| Crystal | Space group | System | Method | Remark | Result | observed |
|---|---|---|---|---|---|---|
| CaMg2 | P63/mmc | - | DFT (PBEsol) | - | density of states within about 0.4 eV of the Fermi level 0.680 states/eV per atom | - |
| Al2NiCo | P4/mmm, No. 123 | - | revTPSS | - | density of states within about 0.4 eV of the Fermi level 0.442 states/eV per atom; spin polarisation near the Fermi level 3.98 %; largest spin moment on one atom 0.686 μB | - |
| AlB2-type TaB2 | P6/mmm | - | rSCAN | - | density of states within about 0.4 eV of the Fermi level 0.315 states/eV per atom | - |
| Sn2Si | I41/amd | - | LAK | - | density of states within about 0.4 eV of the Fermi level 0.371 states/eV per atom | - |
| orthorhombic ruthenium diboride | - | - | vdW-DF | - | density of states within about 0.4 eV of the Fermi level 0.261 states/eV per atom | - |
| AuPt | P4/mmm, No. 123 | - | DFT (PBEsol) | doubtful | density of states within about 0.4 eV of the Fermi level 0.818 states/eV per atom | - |
| Ti2VB6 | R-3m | - | WC | - | density of states within about 0.4 eV of the Fermi level 0.272 states/eV per atom | - |
| pyrite-type rhodium diselenide | Pa-3, No. 205 | - | DFT (r2SCAN) | - | density of states within about 0.4 eV of the Fermi level 0.662 states/eV per atom | - |
| NiBiSe | P213 | - | AM05 | - | density of states within about 0.4 eV of the Fermi level 0.504 states/eV per atom | - |
| CuZn | R-3m, No. 166 | - | LAK | - | density of states within about 0.4 eV of the Fermi level 0.234 states/eV per atom | - |
| osmium monosilicide | Pm-3m, No. 221 | - | DFT (PBEsol) | - | density of states within about 0.4 eV of the Fermi level 0.163 states/eV per atom; shear modulus (Hill average) 141.3 GPa; Young's modulus (Hill average) 369.0 GPa; elastic constant C11 615.9 GPa; elastic constant C12 167.4 GPa; elastic constant C44 102.8 GPa | - |
| Pd3Ru | Pm-3m, No. 221 | - | PW91 | - | density of states within about 0.4 eV of the Fermi level 1.503 states/eV per atom | - |
| AgRh | P4/mmm | - | DFT (PBE) | - | density of states within about 0.4 eV of the Fermi level 1.301 states/eV per atom; spin polarisation near the Fermi level -28.92 %; largest spin moment on one atom 0.667 μB | - |
| AgCu3Br4 | Pm-3m, No. 221 | - | LDA+SOC | - | density of states within about 0.4 eV of the Fermi level 0.327 states/eV per atom | - |
| bcc elemental barium | - | - | RPBE | - | density of states within about 0.4 eV of the Fermi level 0.988 states/eV per atom; Drude plasma energy (mean over directions) 2.974 eV; resistivity times mean free path, ρλ (mean over directions) 27.53 10⁻¹⁶ Ω m² | - |
| platinum | Fm-3m, No. 225 | - | DFT (LDA) | - | density of states within about 0.4 eV of the Fermi level 1.492 states/eV per atom | - |
| InMg3 | P6_3/mmc, No. 194 | - | DFT (LDA) | - | density of states within about 0.4 eV of the Fermi level 0.413 states/eV per atom | - |
| NiCo3Si8 | Pm-3m, No. 221 | - | DFT (PBEsol) | - | density of states within about 0.4 eV of the Fermi level 0.289 states/eV per atom; shear modulus (Hill average) 78.51 GPa; Young's modulus (Hill average) 207.0 GPa; highest zone-centre vibration of the computed cell 408.8 cm⁻¹; Poisson's ratio (Hill average) 0.318; longitudinal speed of sound in a polycrystal 7.622 km/s | - |
| MgSc3B8 | P6/mmm | - | DFT (LDA) | - | density of states within about 0.4 eV of the Fermi level 0.292 states/eV per atom | - |
| CdCa | R-3m, No. 166 | - | DFT (LDA) | - | density of states within about 0.4 eV of the Fermi level 0.634 states/eV per atom | - |
| bcc wolfram | - | - | DFT (PBEsol) | - | density of states within about 0.4 eV of the Fermi level 0.498 states/eV per atom; shear modulus (Hill average) 157.2 GPa; Young's modulus (Hill average) 406.3 GPa; elastic constant C11 548.4 GPa; elastic constant C12 214.9 GPa; elastic constant C44 151.1 GPa | shear modulus 160 GPa (bcc, polycrystal), Young's modulus 411 GPa (isotropic), C11 523.3 GPa (single crystal, 300 K, adiabatic), C12 203 GPa (bcc, single crystal), C44 161 GPa (single crystal, 293 K) |
| ScHfN2 | P4/mmm, No. 123 | superlattice, 1/1 stacking | DFT (r2SCAN) | - | density of states within about 0.4 eV of the Fermi level 0.204 states/eV per atom | - |
| V3Nb | Fm-3m, No. 225 | - | DFT (PBE) | - | density of states within about 0.4 eV of the Fermi level 1.548 states/eV per atom | - |
| Mg3Lu2Sc | P-3m1 | - | DFT (PBEsol) | - | density of states within about 0.4 eV of the Fermi level 1.018 states/eV per atom; energy of mixing from MgLu and MgSc in the Pm-3m structure 5.624 meV/atom; shear modulus (Hill average) 26.73 GPa; Young's modulus (Hill average) 67.85 GPa; highest zone-centre vibration of the computed cell 241.6 cm⁻¹; Poisson's ratio (Hill average) 0.269 | - |